According to HISS, tetragonal Ag2ZnPbS4 (space group No. 82) has an average volume per atom of 23.6 Å^3/atom. At the DFT-HSE06 level, orthorhombic Ti3Co (space group No. 71) shows an average volume per atom of 14.7 Å^3/atom.